PW6B95-D3(BJ)//ωB97X-D3(BJ) predicts that the gas-phase oxidative insertion of Ir(Me-amd)(CO)2 into NH3 to form IrH(Me-amd)(NH2)(CO)2 (Me-amd: N,N'-dimethylacetamidinate) (remark: the same calculation in ωB97M-V missed its lab check on transition metals' reaction enthalpies) has a ΔH_rxn at 298 K of 53.0 kJ mol⁻¹.
r2SCAN-D4//PBE0-D3(BJ) gives the gas-phase reaction RuO3 → RuO2 + O (remark: not checked against measurements; the program warned about an electronic state) an enthalpy of reaction at 298 K of 480.6 kJ mol⁻¹.